First-principles data

hydroxylated α-Al2O3(0001) (15.3 bridging OH nm⁻²), reaction O-H* + InEt3 → O-InEt2* + C2H6 (first ligand exchange), simulation cell of area 1.37 nm² | HSE06-D3(BJ)//r2SCAN+rVV10 | E_LUMO − E_vac of the slab after reaction, with any gaseous byproduct removed: -0.97 eV
reaction 2 Co(iPr-amd)2(g) + SiCl4(g) → Co2Si(s) + 4 CH3CH(CH3)NC(CH3)NC(CH3)CH3(g) + 4 HCl(g), iPr-amd: N,N'-diisopropylacetamidinate | r2SCAN+rVV10//rev-vdW-DF2 (remark: this method missed its lab check, putting depositions too far uphill) | electronic reaction energy ΔE_r: 4.73 eV | Gibbs free energy change at 200 °C for gaseous reactants and products each at 1 bar: -0.03 eV | Gibbs free energy change at 300 °C for gaseous reactants and products each at 1 bar: -0.89 eV | Gibbs free energy change at 400 °C for gaseous reactants and products each at 1 bar: -1.75 eV
amorphous 1:4:1 indium-gallium-zinc oxide, Ga atom (bonded to 4 O at 1.80 to 1.85 Å), defect-free quenched configuration #3 | HSE06 on r2SCAN geometries (remark: such values missed their lab check; a learned potential made the glass) | gallium-71 quadrupolar coupling C_Q: -10.3 MHz
RuO2/o-Hf0.5Zr0.5O2/RuO2 stack in short circuit ((001)-oriented Pca2_1 film, O-terminated (100) electrodes), 8 cation planes thick, ordered alloy, rutile RuO2 strained to fit the film, abrupt single-domain model, polarization counted from cubic fluorite, with 1/2 O added and 1/2 H added for each outermost cation at its top interface, polarized toward the top interface, at the interface that the polarization points toward | r2SCAN+rVV10 (remark: not checked against measurements; the film reconstructed here) | areal density of O-H bonds: 3.8 per nm² | shortest length of O-H bonds: 0.99 Å | mean length of O-H bonds: 1.00 Å
CH2NC–H bond-breaking step CH3NC* → CH2NC* + H* on Ni-terminated δ-Ni2Si(100) (b < a < c) with 15.3 Si nm⁻² preadsorbed, A = 1.05 nm² | rev-vdW-DF2 (remark: the barrier may be too high, as the path starts above the reactants' lowest state; the surface itself rearranges) | length of the breaking C-H bond in the transition state: 1.47 angstrom | magnitude of the imaginary vibrational wavenumber at the saddle point, slab kept rigid: 1083 cm^-1 | net QTAIM charge on the adsorbate in the transition state: -1.85 e | ZPE correction to E_a,fwd: -0.21 eV
Fe on W's site beside O on Se's site in free-standing monolayer 2H-WSe2 | r2SCAN+rVV10 (remark: such values missed their lab check) | (+/0) donor level above the valence band: 0.14 eV | (+/0) donor level below the conduction band: 1.56 eV | ε(+1/0) − E_vac: -5.21 eV | (0/-) acceptor level above the valence band: 1.00 eV | (0/-) acceptor level below the conduction band: 0.71 eV | ε(0/-1) − E_vac: -4.35 eV
OH-terminated a-SiO2, reconstructed, then dosed with HF at 4.1 nm⁻², recoil ejection of H2O from the surface, centre-of-mass kick of H2O away from the surface along its normal, H2O not covalently bonded, H uppermost, 1.45 nm² cell, 0 K | r2SCAN molecular dynamics (remark: not checked against measurements; may be off, as the trajectory didn't conserve energy well; a learned potential made the glass; the threshold for a recoil of one of its atoms alone could be quite different) | threshold recoil energy: 1.04 eV | recoil threshold in units of the frozen-atom removal energy: 1.29
inward hopping of F atoms at the NiSi(111) surface with Ni/Si termination, b<a<c, 1.3 F/nm², from the preferred site on the surface down to the preferred site no deeper than 2.15 Å | RPBE + harmonic transition-state theory on rescaled rev-vdW-DF2 geometries and vibrations (remark: not checked against measurements; a whole plane shifted sideways, so it may depend on the slab's size; the saddle leads to a state with a displaced host atom) | log10 of the rate coefficient in 1/s at 200 °C: -26.2 | log10 of the rate coefficient in 1/s at 300 °C: -19.3 | log10 of the rate coefficient in 1/s at 400 °C: -14.4
HF-mediated Zn–Se bond scission in the ZnSe model cluster Zn(OH)(H2O)2-SeH in water, plus 3 explicit H2O, etchant conc. 1 M, route beginning with attachment of the incoming group to the metal | B3LYP-D4/C-PCM (remark: this method missed its lab check; the metal has fewer neighbors than in many solids, so may react far more easily than its film; the metal may hold too few waters; ωB97M-V's barriers on metals are below measured ones) | G(top) − G(bottom) at 25 °C for the two points that set the ωB97M-V barrier: 62.4 kJ mol⁻¹
otherwise clean GaAs(111)A-2×2, reaction PH3(g) + CH3* → PH2* + CH4(g) (exchange with a surface group; the molecule's H atom bonds to the surface group's C atom, and the rest of the molecule stays on the surface) at a surface Ga atom, a neighbouring As bears H, 1.66 nm² cell | RPBE//r2SCAN+rVV10 (remark: not checked against measurements) | reactant adsorption energy (negative if bound): -0.11 eV | reaction energy ΔE, separated reactants → separated products: -0.72 eV | energy of the adsorbed products relative to the separated reactants, before desorption: -0.62 eV | energy needed to release the adsorbed product into the gas phase: -0.10 eV
a free-standing (101) film of 6 cation layers cut from tetragonal (P42/nmc) ZrO2, indexed on a 3.6 × 3.6 × 5.2 Å cell, with 2 H2O taken up on each face, doped with 1 Al for Zr and 1 interstitial H per 45 Å² cell, dopants in the outermost cation layer | PBEsol on r2SCAN+rVV10 geometries (remark: not checked against measurements) | solution energy (corundum and H2O consumed, monoclinic ZrO2 formed): -0.593 eV per Al
aqueous conversion of [Cd(CH2N5)2(H2O)4] (distorted octahedral, singlet, ligand bound by 2 ring N) to [Cd(CH2N5)2(H2O)2] (tetrahedral, singlet, ligand bound by 2 ring N), balanced by liquid water; ligand, in any protonation state: 5-aminotetrazolate | r2SCAN-D4/SMD//B3LYP-D4 with no outer waters (remark: not checked against measurements) | standard ΔG at 25 °C: 24.3 kJ mol⁻¹
otherwise H-saturated Si(110) surface, band of the bend of SiH bonded to Ge and two Si (2 modes per cell) beside the reacting site before the step Si2H6(g) → Si2H5* + H* (at two bonded surface atoms (bare Ge and bare Ge)), simulation cell of 1.3 nm² | PBEsol (remark: not checked against measurements) | integrated IR absorption intensity per cell, polarised along the surface normal: 0.9 km/mol
α-gallium(III) nitride, Ca_Ga–Sc_Ga complex, charge 0, spin 1/2, about C1 symmetry, nucleus: Ga with 4 N at 1.92 to 1.96 Å, 1.96 Å from the atom with the most spin, the lower in isotropic coupling's size of 2 such | r2SCAN on HSE06 geometries (remark: the isotropic part lacks core polarization; in a test radical the isotropic part was over 25% off the all-electron value) | gallium-69 contact hyperfine constant: -88.7 MHz | axial hyperfine coupling constant b of ⁶⁹Ga (with A∥ = a + 2b): 2.09 MHz
In vacancy near the HfO2/InAs(001) interface with In termination, HfO2 on the lower cation-terminated (001) side of InAs, interface 2, site 0.2 Å into the InAs with a coordination shell of 2 As and 3 O | HSE06 (remark: one site in one model; one charge is only metastable; includes a wider rearrangement of the stack; the carrier is trapped on other atoms nearby; the defect moves or rebonds away from this site; not converged with the cell's size; this method missed its lab check) | thermodynamic charge transition level ε(+1/0) referenced to the InAs valence band maximum: 1.39 eV | trap depth below the InAs conduction band edge, +1/0 transition: -1.14 eV | thermodynamic transition level ε(+1/0) relative to the valence band maximum of amorphous HfO2: 3.54 eV | separation between the amorphous HfO2 conduction-band edge and the +1/0 trap level, E_C − E_t: 2.01 eV | thermodynamic charge transition level ε(0/-1) referenced to the InAs valence band maximum: -0.19 eV | trap depth below the InAs conduction band edge, 0/-1 transition: 0.43 eV
monoclinic HfO2 (space group P21/c), Sn on Hf's site next to W on Hf's site, charge -1, spin 1/2, about C1 symmetry, nucleus: W with 7 O at 2.03 to 2.18 Å, part of the defect and with the most spin | HSE06 (remark: transition-metal guests' couplings missed their lab check; this charge is never the stable one; may be spin-contaminated; much of the isotropic part may be the PAW potential's error; the PAW potential made test molecules' isotropic parts too large; the orbital term is left out, and may be large; the isotropic part lacks core polarization; in a test radical the isotropic part was over 25% off the all-electron value) | smallest-magnitude principal value of A(¹⁸³W): -303 MHz | ¹⁸³W A-tensor principal component with the second-largest absolute value: -343 MHz | ¹⁸³W principal hyperfine coupling constant of largest magnitude: -378 MHz
amorphous Ga-Zn mixed oxide with a molar Ga-to-Zn ratio of 2:1, O atom (bonded to 2 Ga and 2 Zn; 2.41 Å from the defect) at an O vacancy holding two H (charge 0; as two H on metals; the missing O was bonded to 2 Ga and 2 Zn; nearest metals Ga at 2.2 Å, Ga at 2.4 Å, Zn at 2.5 Å, Zn at 2.6 Å and Ga at 3.6 Å) | HSE06 on r2SCAN geometries (remark: such values missed their lab check; a learned potential made the glass) | ¹⁷O C_Q: 1.94 MHz
P_1 on monolayer MoTe2 | transition-state theory on rev-vdW-DF2 with r2SCAN+rVV10's prefactor (remark: the same calculation in r2SCAN+rVV10 missed its lab check on barriers) | rate constant k_hop(25 °C) per path, easiest direction: 8.9e+08 s⁻¹ | rate constant k_hop(100 °C) per path, easiest direction: 3.5e+09 s⁻¹ | rate constant k_hop(250 °C) per path, easiest direction: 1.7e+10 s⁻¹ | rate constant k_hop(400 °C) per path, easiest direction: 4.1e+10 s⁻¹
V_O + 2 H near the a-Al2O3/a-SiO2 interface, 1.2 Å deep in a-Al2O3, measured from interface 1 | HISS (remark: one site in one model; the defect moves or rebonds away from this site; a nearby site is lower; a lower state of another sort isn't counted; not checked against measurements) | total energy gain from adding 2 free H atoms, with the Fermi level at the bottom of the conduction band of amorphous Al2O3: 4.70 eV
the aqueous cleavage of the Ge-O bond of Ge(OH)3-OSiH3 (a cluster model of SiGe's oxide) by HF with H3O⁺, 3 further explicit waters, etchant at 1 mol/L, its parts already together, associative path | ωB97M-V/SMD//B3LYP-D4 (remark: this method missed its lab check) | ΔG_RC relative to isolated reactants (T = 25 °C): 25.2 kJ mol⁻¹
Al(C2H5)(dmap)* → Al(C2H5)* + dmap* on the Al-terminated Ni2Al3(10-11) surface, dmap: 1-dimethylamino-2-propoxide | optB88-vdW//rev-vdW-DF2 (remark: this method puts whole depositions too far uphill) | energy change of the surface reaction, each species adsorbed on its own: -0.14 eV
zinc-blende SiGe (space group F-43m), Sn_Ge–H_i complex, an ordered alloy, charge 0, spin 1/2, about C3v symmetry, nucleus: Si with 3 Ge at 2.39 to 2.40 Å and 1 Sn at 2.55 Å, 2.55 Å from the atom with the most spin, mean of 3 alike | r2SCAN on HSE06 geometries (remark: this charge is never the stable one; sensitive to the k-mesh; rough, as it's sensitive to the k-mesh; the isotropic part lacks core polarization) | ²⁹Si a_iso: -6.22 MHz | axial component b of the ²⁹Si hyperfine tensor (A∥ = a + 2b): -3.11 MHz
zinc-blende InP (space group F-43m), Bi on In's site, net spin 1 μB at charge +1 and 0 μB at charge 0 | HISS (remark: such values missed their lab check) | E_em^vert (e⁻ capture, initial q = +1): 0.61 eV | vertical photoionisation energy for electron release from charge state 0: 0.94 eV | classical (Franck-Condon) emission energy for radiative hole capture at charge 0: 0.79 eV | vertical valence-band-to-defect transition energy, initial charge +1: 1.12 eV
hexagonal lanthanum(III) oxide, Hf_La–N_O complex, charge 0, at a 4-fold site of O, C3v symmetry, local vibrational mode: the highest of 3, mainly a stretch of Hf-N | HSE06 at r2SCAN's lattice (remark: its lab check passed, but had no case like this) | harm. freq.: 771 cm^-1